According to r²SCAN, a neutral vacancy on the phosphorus sublattice in potassium difluorophosphate (space group Pnma, #62) (24-atom supercell) has a net spin moment of the cell of 3 μB and a largest spin moment on one atom of 0.689 μB.
At the SOGGA level, hydrogen replacing oxygen (site 2 of 3) in calcium selenite (space group P2$_1$/c, #14) (1 out of 24) shows a net spin moment of the cell of 1 μB and a largest spin moment on one atom of 0.312 μB.
According to r²SCAN+rVV10, iron replacing copper in CdCu$_2$S$_4$Si (space group Pmn2$_1$, #31) (1 out of 8) has a net spin moment of the cell of 3 μB and a largest spin moment on one atom of 2.652 μB.
At the PBEsol level, molybdenum replacing silver (5-fold site) in Ag$_6$GeO$_8$S (space group I4$_1$/amd, #141) (1 out of 12) (remark: doubtful: the moment doesn't fit the electron count, so bands are partly filled on this k-mesh) shows a net spin moment of the cell of 2.704 μB and a largest spin moment on one atom of 1.280 μB.
At the HSE06 level, a neutral Y vacancy in K2YScTe4 (space group P2/m) (32-atom cell) (remark: doubtful) shows a net spin moment of the cell of 3 μB.
At the HLE17 level, a neutral F vacancy in Ba2OFAt (space group C2/m) (30-atom cell) shows a net spin moment of the cell of 1.013 μB and a largest spin moment on one atom of 0.036 μB.
At the LDA level, the neutral hydrogen interstitial in MgSe$_2$TeZn$_2$ (space group P2$_1$, #4) (24-atom supercell) (remark: doubtful) shows a net spin moment of the cell of 0.001 μB and a largest spin moment on one atom of 0.000 μB.
According to HSE06, a neutral europium self-interstitial in PbFCl-type europium(III) oxychloride (24-atom supercell) has a net spin moment of the cell of 57 μB and a largest spin moment on one atom of 6.706 μB.
At the LDA level, sulfur replacing iodine in gold monoiodide (space group Cmme, #67) (1 out of 16) (remark: doubtful: the moment doesn't fit the electron count, so bands are partly filled on this k-mesh) shows a net spin moment of the cell of 0.703 μB and a largest spin moment on one atom of 0.408 μB.
At the PBEsol level, P substituting for Se in Rb2ZnGeSe4 (space group I-42m) (1 in 16) shows a net spin moment of the cell of 1 μB and a largest spin moment on one atom of 0.381 μB.
At the r²SCAN level, a neutral vacancy on the zinc sublattice (site 1 of 2) in K$_2$O$_4$Zn$_3$ (space group C2/c, #15) (36-atom supercell) shows a net spin moment of the cell of 1.983 μB and a largest spin moment on one atom of 0.202 μB.
At the WC level, a neutral hydrogen self-interstitial in hexagonal H$_3$LaO$_3$ (space group P6$_3$/m, #176) (28-atom supercell) shows a net spin moment of the cell of 0.999 μB and a largest spin moment on one atom of 0.096 μB.